{"compound": "AlN", "space_group": "P6_3mc", "system": "ordered alloy formed by replacing 1 out of every 8 Al atoms with C, wurtzite structure, neutral Al7CN8 cell of symmetry Cm, in shear on (10-10) along [-12-10], other stresses relaxed", "method": "r2SCAN", "remark": "the cell distorts with no load, and only one orientation of that was followed", "cell magnetic moment M_tot (16 atoms, 0% shear strain) [Bohr magnetons]": 1, "cell magnetic moment M_tot (16 atoms, 1.4% shear strain) [Bohr magnetons]": 1, "cell magnetic moment M_tot (16 atoms, 3.5% shear strain) [Bohr magnetons]": 1, "cell magnetic moment M_tot (16 atoms, 7% shear strain) [Bohr magnetons]": 1, "cell magnetic moment M_tot (16 atoms, 10.5% shear strain) [Bohr magnetons]": 1, "cell magnetic moment M_tot (16 atoms, 14% shear strain) [Bohr magnetons]": 1}
{"compound": "Ni3Al", "space_group": "Pm-3m", "system": "L12 structure, in tension along [111], other stresses relaxed", "method": "PBEsol", "remark": "past the first instability in PBEsol", "magnetic moment per 4-atom cell at 27.5% tensile strain [Bohr magnetons]": 0.51, "magnetic moment per 4-atom cell at 30% tensile strain [Bohr magnetons]": 0.57}